DFT results

According to optB88-vdW, W2Nb2Ge3Si5 in P4mm has a cell volume per atom of 15.2 Å³/atom.

According to PET-OMat-S (machine-learned potential), rhombohedral AlGaN5Y3 in R3m (with the lattice vectors of In3GaAlN5) (remark: without LO-TO splitting) has a maximum zone-center phonon frequency (no LO-TO splitting) of 806 cm-1.

At the GGA-PBEsol level, triclinic Ag2BeGeSeTe3 in P1 shows a calculated Eg of 0.29 eV.

At the LDA level, rhombohedral C2Ti2V in R-3m shows an E_form of -0.69 eV atom⁻¹.